Calculated properties

formula & system & method & remark & result \\
\hline
(CH3)3CNH(ads) → (CH3)3CN(ads) + H(ads) on Al-terminated Al3Ta(110) & - & r2SCAN+rVV10//rev-vdW-DF2 & the same calculation in rev-vdW-DF2 missed its lab check & activation barrier from the adsorbed reactant 1.31 eV \\
loss of one F atom from adsorbed Al(CH3)2F to the Mo(321) surface, leaving Al(CH3)2* and F* & - & rev-vdW-DF2 & this method missed its lab check & activation barrier from the adsorbed reactant 0.17 eV; energy of the transition state relative to the gas-phase reactant -2.22 eV \\
cyclo[CCH(O)CH2CH2CCHCH2CH2]* → cyclo[CCH(O)CH2CH2CCHCH2CH]* + H* on Ir(111) & - & optB88-vdW//rev-vdW-DF2 & the same calculation in rev-vdW-DF2 missed its lab check & activation barrier from the adsorbed reactant 0.24 eV \\
loss of one H atom from adsorbed CH3OH to the Co(0001) surface, leaving CH2OH* and H* & - & optB88-vdW//rev-vdW-DF2 & the same calculation in rev-vdW-DF2 missed its lab check & activation barrier from the adsorbed reactant 0.97 eV; energy of the transition state relative to the gas-phase reactant 0.35 eV \\
SiFI3(ads) → SiFI2(ads) + I(ads) on Si-terminated NiSi2(111) & - & optB88-vdW//rev-vdW-DF2 & the same calculation in rev-vdW-DF2 missed its lab check; the saddle is mainly another motion than the bond's breaking & activation barrier from the adsorbed reactant 0.23 eV; energy of the transition state relative to the gas-phase reactant -0.58 eV \\
the reaction SiH3OC(CH3)(CHC(CH3)(O))* → acac* + SiH3* on Ni/Si-terminated NiSi(111) & acac: acetylacetonate & r2SCAN+rVV10//rev-vdW-DF2 & the same calculation in rev-vdW-DF2 missed its lab check; a lower, chelated state may have been missed & activation barrier from the adsorbed reactant 0.25 eV \\
dissociation of adsorbed TiHCl into adsorbed TiCl and H on the N/Ti-terminated TiN(100) surface & - & optB88-vdW//rev-vdW-DF2 & the same calculation in rev-vdW-DF2 missed its lab check; the saddle has no imaginary mode on a rigid slab & activation barrier from the adsorbed reactant 1.53 eV \\
the reaction Ni(CO)4* → Ni(CO)3* + CO* on Al/Ni-terminated NiAl(110) precovered with 4.3 C2H5 per nm² & 0.94 nm² cell & optB88-vdW//rev-vdW-DF2 & the same calculation in rev-vdW-DF2 missed its lab check on clean surfaces' barriers; the layer rearranges into a higher form than its reference, and a lower one may exist & activation barrier from the adsorbed reactant 0.93 eV; energy of the transition state relative to the gas-phase reactant 0.62 eV \\